Simulation summary

Q: What does LDA give for Co2RuV3Si3 (Imm2)?
A: The computed Eg is 0.00 eV.

Q: What does PET-OMat-S (machine-learned potential) give for AlInPSb (R3m) ((0001) biaxial strain, ε = +1.2%)?
A: The strain-induced change in total energy is 2.126 meV per atom and the average in-plane normal stress (+ tensile, − compressive) is 0.999 GPa.

Task: estimate the r2SCAN+D3(BJ)-ATM result for CuK5Sb2 (R-3m) ((0001) biaxial strain, ε = +2.4%).
Answer: strain-induced change in total energy 5.766 meV per atom and average in-plane normal stress (+ tensile, − compressive) 1.053 GPa

Q: What does PBEsol give for Mn4GaAlB4 (Cmmm) (+2% biaxial strain in the (010) plane)?
A: The net magnetization is 0.15 μB per atom.

Task: estimate the TPSS result for cubic ZrSrO3 (+3% biaxial strain parallel to (111), zero out-of-plane strain).
Answer: electron band mass 0.51 m0

Task: estimate the PBEsol result for Pb2NbZrO6 (P4/mmm).
Answer: lattice parameter a 4.091 angstrom, length of lattice vector c 8.188 angstrom, theoretical density 8.418 g cm⁻³ and average nearest-neighbor distance 2.198 angstrom

Q: What does r2SCAN give for NbBiLi2O6 (Fm-3m) (same cell size and shape as Li2TaNbO6) (remark: doubtful)?
A: The directional harmonic mean hole mass ⟨1/mh*⟩⁻¹ is 1.482 m0.

Task: estimate the PBE result for Zn2CdMg3Te6 (P3m1).
Answer: wavenumber of the lowest-lying optical phonon at the Brillouin zone centre (negative if imaginary) 19.86 cm-1

Task: estimate the r2SCAN result for Mo3W3Ta (Cm) (remark: doubtful: it includes the strain energy of another functional's geometry).
Answer: formation energy per atom -0.05 eV per atom

Q: What does PBE give for MnFe5 (P-3m1)?
A: The D(E) averaged from about 0.2 eV below to about 0.2 eV above EF is 1.480 states/eV per atom, the DOS spin polarization near EF is 10.62 % and the maximum site-projected spin moment is 1.210 Bohr magnetons.

Task: estimate the rSCAN result for PdCo3 (R-3m) (-2.25% biaxial strain in the (0001) plane, other dimensions held).
Answer: net magnetization 1.47 μB per atom

Q: What does PBE give for PbSnBa2O6 (Fm-3m) (remark: without LO-TO splitting)?
A: The maximum zone-center phonon frequency (no LO-TO splitting) is 666 cm-1.

Q: What does PBE+D3(BJ) give for Ga4SeS3 (P3m1) ((0001) biaxial strain, ε = -1.6%)?
A: The cell volume per atom is 21.9 Å^3/atom.

Q: What does TPSS give for TaTiPb2O6 (P4/mmm)?
A: The D(E) averaged from about 0.2 eV below to about 0.2 eV above EF is 0.288 states/eV per atom and the DOS spin polarization near EF is 24.93 %.

Task: estimate the PBE result for GaIn2AlO6 (R3).
Answer: computed smallest valence-to-conduction band gap at the same k-point 2.005 eV

Task: estimate the PBE+D3(BJ) result for SbSI (Pnma) (shear strain of +1.5% between the [010] and [100] directions).
Answer: computed smallest valence-to-conduction band gap at the same k-point 1.659 eV
Measurements on unstrained SbSI (paraelectric, Pnma) find a smallest direct gap of 1.88 eV (along c, 298 K, E parallel to c, absorption edge).